Ba2 O8 Si3 in P21/c, (001) facet, 13.9 Å film by HSEsol => ionization potential 4.44 eV
copper cadmium tin telluride Cu2CdSnTe4 in I-42m, strontium-for-cadmium substitution (Sr_{Cd}), 1 in 4 by r²SCAN+SOC (remark: doubtful: it includes the strain energy of another functional's geometry) => substitution energy -1.68 eV